Crystal  Symmetry  Case  Theory  Remark  Result
amorphous HfO2 with 6.7 OH per nm²  -  surface Hf atom (bonded to 6 O, and to O of the adsorbate; 3.0 Å below the adsorbate-free surface's top heavy atom) beside the adsorbed product of the step O-Hf(C5H5)(NMe2)2* + H2O → O-Hf(C5H5)(NMe2)(OH)* + HNMe2 (earlier: HfCp(NMe2)3 binds at O-H and loses NMe2 as HNMe2), coverage 0.84 per nm²  r2SCAN on r2SCAN+rVV10 geometries  one small patch, and a learned potential made the glass; the product may have lower forms  ground-state q_Bader(Hf) 2.69 e; atoms-in-molecules (AIM) charge on Hf with the core vacancy present and its charge counted 2.83 e
AlN  -  Zn–Mg complex (ZnAl–MgAl), charge 0, spin 1, about Cs symmetry, nucleus: Mg with 4 N at 2.00 to 2.06 Å, part of the defect, 2.06 Å from the atom with the most spin  DD-PBE0 on HSE06 geometries  -  e²qQ/h for ²⁵Mg 8.31 MHz; spin-up minus spin-down electron count in the atom's Voronoi cell 0.006 electrons
the gas-phase silylation Ti(CH3)2Cp2 + Si2H6 → Ti(SiH3)(CH3)Cp2 + SiH3CH3  -  -  ωB97X-D3(BJ)  -  new Ti–Si bond length in the first product 2.49 Å; Mayer bond order of the new Ti-Si bond in the first product 0.83; Hirshfeld charge of Ti in the first product 0.23 e; new Si–C bond length in the second product 1.87 Å; Mayer bond order (MBO) of the newly formed Si–C bond in the second product 1.10; net charge on Si in the second product from Hirshfeld population analysis 0.31 e
α-cristobalite SiO2(101) with 4.9 single silanols per nm²  -  reaction O-H* + VCl4 → O-VCl3* + HCl (first ligand exchange), 1.63 nm² cell  rev-vdW-DF2//r2SCAN+rVV10  r2SCAN+rVV10 missed its lab check on barriers  forward reaction barrier from the adsorbed state 0.60 eV; ETS relative to separated reactants 0.09 eV; reverse activation barrier measured from the adsorbed final state 0.34 eV; overall energy barrier including desorption (largest rise from any state to a later one) 0.60 eV
rutile TiO2  P42/mnm  Pd-on-Ti substitution (PdTi), charge +2, spin 1, about Cs symmetry, nucleus: Pd with 6 O at 1.94 to 1.97 Å, part of the defect, 1.94 Å from the atom with the most spin  PBEsol on HSE06 geometries  transition-metal guests' couplings missed their lab check; a lower, rearranged state exists; the orbital term is left out, and may be large  anisotropic hyperfine parameter b for ¹⁰⁵Pd (A∥ = a + 2b) -4.84 MHz
Si4O5N2 glass  -  reaction Si-O + HBr → Si-Br + H-O of one molecule with one Si-O bond, at one 1.64 Å bond selected for low transition-state and product energies, attacked Si coordinated by 3 O and 1 N, leaving O by 2 Si, Si–O–Si angle 94°  r2SCAN+rVV10  this method missed its lab check on reaction energies; a learned potential made the glass  Gibbs free energy of reaction at 25 °C with each gas at 1 bar 0.13 eV; Gibbs free energy of reaction at 400 °C with each gas at 1 bar 0.70 eV; Gibbs free energy of reaction at 900 °C with each gas at 1 bar 1.44 eV
theta-Al2O3  C2/m  Be migration by the interstitial mechanism, path: the lowest for long-range travel along one line, charge +2  HSE06  a rival form or path lies close; not checked against measurements  migration volume ΔVm = ∂Em/∂P -0.8 Å³; ∂Em/∂ε_biax in the (001) plane, tensile strain positive 123 meV/%; change in migration barrier per unit tensile strain, uniaxial stress along [100] 107 meV/%
bixbyite In2O3  Ia-3  Co on In's site, charge -1, spin 3/2, on the In site with 6 O at a mean 2.19 Å, about C2 symmetry, nucleus: In with 6 O at 2.15 to 2.24 Å, 3.32 Å from the atom with the most spin, mean of 2 alike  DD-PBE0 on HSE06 geometries  -  spin-up minus spin-down electron count in the atom's Voronoi cell -0.001 electrons
TiSi2  Cmcm  V on Ti's site  optB86b-vdW on r2SCAN geometries  not checked against measurements  solution energy of V relative to bulk V and bulk Ti 0.94 eV
pristine Ag(111) surface  -  reaction CoCp(CO)2 → Co(C5H5)(CO)* + CO* (dissociative adsorption), 1.15 nm² surface cell  r2SCAN+rVV10  -  net Bader charge of the reacting Co atom at the saddle point 0.62 e; net Bader charge of the reacting C atom at the saddle point 1.03 e
a Ga vacancy near the interface of SiO2 on GaN(1-100)  -  3.4 Å into the GaN from interface 2, at a site bonded to 4 N  HSE06  one site in one model; a metastable level; the defect moves or rebonds away from this site; a broken-symmetry spin state; this method missed its lab check  thermodynamic charge-state transition energy (+2/+1) from the valence band top of GaN 1.10 eV; thermodynamic transition level (+2/+1), energy below the conduction band edge of GaN 2.11 eV; Et − Ev (+2/+1), a-SiO2 2.37 eV; (+2/+1) charge transition level below the CBM of amorphous SiO2 5.10 eV
Ir(acac)(CO)2* → Ir(CH3C(O)CC(CH3)O)(CO)2* + H* on Ir(211) with 2.2 preadsorbed Si atoms per nm²  -  1.82 nm² cell, acac: acetylacetonate  RPBE//rev-vdW-DF2  -  Ea from the adsorbed reactant 0.34 eV; apparent activation energy relative to the gas-phase reactant -0.59 eV
ordered Ga0.25Al0.75P  P-43m  Ca-on-Al substitution (CaAl), alloy with ordered site occupancies  DD-RSH-CAM  not converged with the cell's size; a lower state may be missing; this method missed its lab check  trap level Et − Ev (0/-1) 0.55 eV; trap depth Ec − Et (0/-1) 1.91 eV
Ta(NH2)I4* dissociation to Ta(NH2)I3* + I* over ε-TaN(10-11) with N termination  -  -  optB88-vdW//rev-vdW-DF2  the same calculation in rev-vdW-DF2 missed its lab check  Ea from the adsorbed reactant 0.05 eV
step in which surface-bound Al(CH3CH(CH2)CH3)3 and RuCl2(CO)3 react to leave Al(CH3CH(CH2)CH3)3Cl and RuCl(CO)3 bound to the (110) face of RuAl terminated by aluminum and ruthenium  -  -  RPBE//rev-vdW-DF2  close to its periodic image, so may depend on the cell's size; a much lower path may exist; only an estimate, as no saddle converged  ETS − EIS, with the reactants adsorbed separately as the initial state 2.90 eV
Rh(EtCp)(cod) adsorbed on Rh(100)  -  cod: 1,5-cyclooctadiene  r2SCAN+rVV10//rev-vdW-DF2  the same calculation in rev-vdW-DF2 missed its lab check; an adsorbed state has a lower form, perhaps behind a barrier  binding energy to the surface (negative if bound) -2.43 eV; energy of formation from Rh(s), CH4(g) and H2(g) 14.43 eV
H interstitial near the interface of SiO2 and Si0.75Ge0.25(110) strained to Si  -  0.2 Å into the Si0.75Ge0.25 from interface 1, bonded to 1 Si at charge +1, bonded to 1 Si at charge -1, Fermi level at the VBM of Si0.75Ge0.25, against H2 molecules  HSE06  one site in one model; not checked against measurements  formation energy (q = +1) 0.48 eV
monoclinic ZrO2  P21/c  As on Zr's site, net spin 1 μB at charge -2 and 0 μB at charge -3  HISS  one charge is never the lowest (negative U); the same atoms are lower as another defect; a lower electronic state was found; such values missed their lab check  relaxation energy in charge state -2, from the equilibrium geometry of charge state -3 1.28 eV; SHR in charge state -2, from the geometry of charge state -3 39; effective phonon frequency ħΩ for charge state -2 in the -2/-3 configuration coordinate diagram 28 meV; relaxation energy in charge state -3, from the equilibrium geometry of charge state -2 1.20 eV; SHR in charge state -3, from the geometry of charge state -2 33; effective phonon frequency ħΩ for charge state -3 in the -2/-3 configuration coordinate diagram 32 meV
layered hexagonal (held flat) GaN with Zn on 16.7% of the cation sites and Sn on 16.7% of the cation sites  -  stress-free, one quasi-random Ga32Zn8Sn8N48 cell  LDA  not checked against measurements  energy above the wurtzite phase 387.3 meV per formula unit
cubic diamond (C)  -  O–N complex (OC–NC), charge state 0, total spin 1/2, point group approx. Cs  PBEsol on HSE06 geometries  -  net unpaired spin on all carbon atoms combined 0.89 electrons; net unpaired spin on all nitrogen atoms combined 0.01 electrons; net unpaired spin on all oxygen atoms combined 0.11 electrons
amorphous In-Zn oxide (In:Zn = 1:5)  -  Zn atom (bonded to 4 O at 1.98 to 2.03 Å), defect-free, quenched sample 5  LAK on r2SCAN geometries  such values missed their lab check; a learned potential made the glass  ⁶⁷Zn C_Q 21.8 MHz
beta-Si3N4  P63/m  C on Si's site next to Ti on Si's site, net spin 1 μB at charge -1 and 0 μB at charge -2, in a metastable form at charge -2  r²SCAN  it has rearranged away from the named sites; a lower electronic state was found; one vibration describes it poorly; such values missed their lab check  SHR in charge state -1, from the geometry of charge state -2 44; effective phonon frequency ħΩ for charge state -1 in the -1/-2 configuration coordinate diagram 31 meV; SHR in charge state -2, from the geometry of charge state -1 37; effective phonon frequency ħΩ for charge state -2 in the -1/-2 configuration coordinate diagram 35 meV; free-to-bound emission linewidth at 0 K (hole capture in charge state -2) 0.54 eV
reaction 1/2 [Cu(Me-amd)]2(g) + 7/6 [AlI3]2(g) + 7/2 H2(g) → CuAl2(s) + 1/3 AlH2(Me-amd)(g) + 2/3 CH3CHNCH3(g) + 2/3 HCN(g) + 7 HI(g)  -  Me-amd: N,N'-dimethylacetamidinate  ωB97M(2) with measured sublimation enthalpies and rev-vdW-DF2's formation energy of the solid  the same calculation in ωB97M-V missed its lab check  reaction enthalpy ΔH at T = 298 K 8.05 eV
amorphous GaZnO_x (Ga/Zn = 1/2)  -  Ga atom (bonded to 4 O at 1.79 to 1.89 Å), no defects, quench #5  LAK on r2SCAN geometries  such values missed their lab check; a learned potential made the glass; the sign means little, as η is near 1  ⁷¹Ga quadrupolar coupling constant C_Q -19.2 MHz
zero-bias junction of FE Hf0.5Zr0.5O2(001) (Pca2_1) with Ta-terminated TaN(111) on both sides  -  8 cation planes thick, ordered alloy, rock-salt TaN strained to fit the film, abrupt single-domain model, polarization counted from cubic fluorite, with 1 O removed for each outermost cation at its top interface, at the top electrode  PBEsol with a finer k-mesh on r2SCAN+rVV10 geometries  the same calculation in r2SCAN+rVV10 missed its lab check; an electrode reconstructed; includes any change in the interface's bonding  change in electron Schottky barrier height on polarization reversal (P away from minus toward the electrode) 0.84 eV
initially bare Au(100), after adsorbing 5.9 F per nm²  -  removal of one surface atom as Au(g), 1.34 nm² cell  RPBE//r2SCAN+rVV10  not checked against measurements; an upper bound  E_removal (easiest site found, any ligands from the surface) 2.50 eV
bare Mo(110)  -  band of the rock of CH3 bonded to Si (mixed with the rock of CH3 bonded to Mo and Si; the higher in wavenumber of 2 such; one mode per cell) at the reacting site before the step F* + SiMe3* → SiMe3F (earlier: SiMe3F dissociates at its bond to F), 1.1 nm² cell  rev-vdW-DF2  not checked against measurements  absolute IR intensity A per cell (E-field perpendicular to the surface) 0.2 km/mol
cubic Y2O3  -  Zr–Ca complex (ZrY–CaY), -1 charge state, spin-1/2, at Y sites with 6 and 6 O neighbors at average distances of 2.28 and 2.28 Å respectively, near-C1 symmetry  r2SCAN on HSE06 geometries  -  net unpaired spin on all calcium atoms combined 0.00 electrons; net unpaired spin on all oxygen atoms combined 0.40 electrons; net unpaired spin on all yttrium atoms combined 0.37 electrons; net unpaired spin on all zirconium atoms combined 0.23 electrons
amorphous InZnO_x (In/Zn = 2/1)  -  In atom (bonded to 6 O; 3.63 Å from the defect) at an O vacancy holding one H (charge +1; as H on metal; the missing O was bonded to 2 In and 1 Zn; nearest metals Zn at 1.8 Å, In at 2.1 Å, In at 2.6 Å, In at 3.7 Å and Zn at 3.8 Å)  r²SCAN  such values missed their lab check, which had only other elements; a learned potential made the glass; includes a lasting rearrangement of the glass  ¹¹⁵In quadrupole coupling C_Q (eQV_zz/h) -218 MHz; quadrupole asymmetry parameter η 0.31
near-interface V_Ga-H defect in an Al2O3/GaN(0001) stack  -  3.4 Å from the Al2O3/Ga-face GaN(0001) interface (interface 1), on the GaN side  r²SCAN  one site in one model; shallow levels aren't counted; the defect moves or rebonds away from this site; includes a wider rearrangement of the stack  stable charge state q at EF = EV (GaN) 4 e; stable charge state for the Fermi level at the GaN conduction band minimum -2 e
Si  -  N–Bi complex (N_i–Bi_Si), charge +1, spin 1/2, about Cs symmetry, nucleus: Si with 4 Si at 2.36 Å, 9.56 Å from the atom with the most spin  r2SCAN on HSE06 geometries  sensitive to the k-mesh; the isotropic part lacks core polarization  ²⁹Si a_iso -18.9 MHz; silicon-29 dipolar hyperfine coupling constant (A∥ − A_iso)/2 -2.15 MHz
HfC  Fm-3m  Ge-on-C substitution (GeC), chemical-potential range limited by precipitation of the pure elements or by vacancies forming spontaneously, without other compounds as competing phases  optB86b-vdW on r2SCAN geometries  not checked against measurements  solution energy of Ge under Hf-rich conditions, relative to bulk Ge 1.92 eV; solution energy of Ge under C-rich conditions, relative to bulk Ge 3.34 eV